Computed values

[HSE06] Mg4Ni3O8 in #65: net spin moment = 0.00 Bohr magnetons per atom
[r2SCAN+rVV10] Cs2Sc18S21 in #189: G-modulus = 42 GPa, Young modulus = 107 GPa
[r2SCAN+U+rVV10] TaVO5 in #15, (110) surface plane: specific surface energy = 0.76 J m-2
[r2SCAN+rVV10] CsAgCdS2 in #66: net spin moment = 0.00 Bohr magnetons per atom
[r2SCAN] CaMgHf2N4 in #166, v(N)[0] defect: net moment change per monovacancy (ΔM_vac) = 0.00 Bohr magnetons
[r2SCAN+rVV10] K9Sc6Sb7Se24 in #12: calculated electronic band gap = 0.89 eV
[r2SCAN] Ta7C8 in #225, no spin: average volume per atom = 11.7 Å³/atom
[HSE06] InAlAs2 in R3m: calculated electronic band gap = 1.33 eV
[an optimally tuned hybrid (PBE-based)] LuYO2(O2) in #8: tuned SR EXX fraction = 34.0 %, Wannier function spread (tuning orbital) = 1.97 Å²
[r2SCAN+rVV10] Rb2ZnSe2 in #72, (011) surface plane: specific surface energy = 0.40 J m-2
[r2SCAN] V4C2H in #164: mean specific surface energy of the Wulff polyhedron = 1.61 J m-2, proportion of the equilibrium particle surface occupied by the dominant facet type = 57 %, flatness of the crystal's equilibrium form = 2.77, elongation ratio of the Wulff shape = 1, ECS sphericity = 0.72, formation energy of a 5 nm nanoparticle = -0.362 eV/atom
[PBEsol] Ni5AlTe2 in #139: calculated electronic band gap = 0.00 eV
[r2SCAN] WO3 in P-3: K0 = 129 GPa; vs lab value: WO3 (P21/c): bulk modulus = 27 GPa
[r2SCAN+rVV10] Ba7AgGa5Se15 in P31c: average volume per atom = 29.0 Å³/atom
[r2SCAN] ThCr2Si2-type LaIr2Si2, (001) surface plane: specific surface energy = 1.40 J m-2
[HSE06] ordered K0.5Li0.5Ba0.5Sr0.5H3 in #216: calculated electronic band gap = 3.18 eV
[r2SCAN] Mn3Al2B2 in #65: ρ = 5.22 g cm⁻³, formation energy with respect to competing phases = 33 meV per atom, atomisation energy per atom = 4.53 eV/atom, D(EF) = 0.38 per eV per atom
[r2SCAN] Nb3AsS6 in #193: calculated electronic band gap = 0.27 eV
[r2SCAN] ordered Ge0.125Si0.875C in #186, (10-11) surface plane (remark: may be polar): specific surface energy = 3.24 J m-2
[r2SCAN] CdSe3I2 in P-1, (11-2) surface: specific surface energy = 0.09 J m-2
[LDA] Zr2Ni2InSb in #115: formation energy per atom = -0.70 eV/atom
[r2SCAN] lithium yttrium iodide (Li3YI6) in #5: G-modulus = 8 GPa, Young modulus = 20 GPa
[r2SCAN] Zr2TiC3 in #164: formation energy per atom = -0.94 eV/atom
[vdW-DF3-opt2] Cs2Cu7Sb2 in P321: formation energy per atom = -0.03 eV/atom